Calculated properties

Task: estimate the r2SCAN+rVV10 result for monoclinic NiPSe3 (nickel phosphorus triselenide) (C2/m).
Answer: E_f -0.28 eV per atom

Task: estimate the r2SCAN+U result for trigonal Al4V2O9 (P-3c1).
Answer: E_f -3.08 eV per atom